{"formula": "Sc6CdGaC2", "sg": "Fm-3m", "xc": "r2SCAN", "logarithmic average phonon frequency ω_log in r2SCAN [meV]": 20.7, "intrinsic London penetration depth calculated with r²SCAN [nm]": 112, "ξ_clean (r²SCAN) [nm]": 1115, "r2SCAN product λ⟨ω²⟩ of EPC constant and mean square phonon frequency [meV²]": 334}
{"formula": "Al12 Nb1", "sg": "Im-3", "xc": "r2SCAN", "logarithmic average phonon frequency ω_log in r2SCAN [meV]": 21.0, "intrinsic London penetration depth calculated with r²SCAN [nm]": 73, "ξ_clean (r²SCAN) [nm]": 36, "superconducting gap variation over the Fermi surface (r2SCAN) [%]": 26, "r2SCAN product λ⟨ω²⟩ of EPC constant and mean square phonon frequency [meV²]": 515}
{"formula": "RuB2", "sg": "Pmmn", "xc": "r2SCAN", "logarithmic average phonon frequency ω_log in r2SCAN [meV]": 30.4, "intrinsic London penetration depth calculated with r²SCAN [nm]": 64, "ξ_clean (r²SCAN) [nm]": 1028, "superconducting gap variation over the Fermi surface (r2SCAN) [%]": 149, "r2SCAN product λ⟨ω²⟩ of EPC constant and mean square phonon frequency [meV²]": 765}
{"formula": "Mn2 Mo1 Si1", "sg": "Fm-3m", "xc": "r2SCAN", "logarithmic average phonon frequency ω_log in r2SCAN [meV]": 28.5, "r2SCAN product λ⟨ω²⟩ of EPC constant and mean square phonon frequency [meV²]": 206}
{"formula": "Heusler Ni₂ZrGa", "sg": "Fm-3m", "xc": "r2SCAN", "logarithmic average phonon frequency ω_log in r2SCAN [meV]": 5.3, "intrinsic London penetration depth calculated with r²SCAN [nm]": 78, "ξ_clean (r²SCAN) [nm]": 14, "superconducting gap variation over the Fermi surface (r2SCAN) [%]": 38, "r2SCAN product λ⟨ω²⟩ of EPC constant and mean square phonon frequency [meV²]": 153}
{"formula": "N1 Sc1 Ti2", "sg": "Cmmm", "xc": "r2SCAN", "logarithmic average phonon frequency ω_log in r2SCAN [meV]": 27.4, "intrinsic London penetration depth calculated with r²SCAN [nm]": 63, "ξ_clean (r²SCAN) [nm]": 567, "r2SCAN product λ⟨ω²⟩ of EPC constant and mean square phonon frequency [meV²]": 450}
{"formula": "Th2NiC2", "sg": "I4/mmm", "xc": "r2SCAN", "logarithmic average phonon frequency ω_log in r2SCAN [meV]": 29.7, "r2SCAN product λ⟨ω²⟩ of EPC constant and mean square phonon frequency [meV²]": 319}